DFT results

Within WC, a sheet of BiSb3Se4Te2 (remark: doubtful: it includes the strain energy of another functional's geometry) is found to have an energy of mixing from Bi2Se2Te and Sb2Se2Te as such sheets of 1.866 meV/atom.